Calculated properties

Calculations on SiMe2Cl2 adsorbed on α-cristobalite SiO2(101) with 4.9 single silanols per nm² (molecularly adsorbed at 0.61 per nm²) with r2SCAN+rVV10 yield a shortest hydrogen bond (O-H···Cl, from the surface's H to the acceptor) of 2.31 Å and a largest change in Si-Cl bond length on adsorption of 0.047 Å.